## WRu3Cu2 [P4/mmm]
PBEsol results
elastic constant C33: 256.4 GPa
elastic constant C44: 167.1 GPa
Drude plasma energy (mean over directions): 5.967 eV
Drude plasma energy (in the basal plane): 6.705 eV
Drude plasma energy (along c): 4.111 eV
resistivity times mean free path, ρλ (mean over directions): 5.654 10⁻¹⁶ Ω m²

## Ba2RuSnO6 [P4/mmm]
r²SCAN results
remark: doubtful
elastic constant C33: 295.5 GPa
elastic constant C44: 96.73 GPa
largest spin moment on one atom: 1.269 μB
Poisson's ratio (Hill average): 0.250
longitudinal speed of sound in a polycrystal: 6.445 km/s
transverse speed of sound in a polycrystal: 3.720 km/s

## tetragonal HfNbSn intermetallic [I4/mmm]
N12 results
elastic constant C33: 255.1 GPa
elastic constant C44: 56.58 GPa
Poisson's ratio (Hill average): 0.353

## tetragonal silver magnesium gallium selenide AgMg2GaSe4 [I-42m]
r²SCAN results
elastic constant C33: 62.89 GPa
elastic constant C44: 24.58 GPa
Poisson's ratio (Hill average): 0.351
longitudinal speed of sound in a polycrystal: 4.172 km/s
transverse speed of sound in a polycrystal: 1.997 km/s
elastic Debye temperature: 227.1 K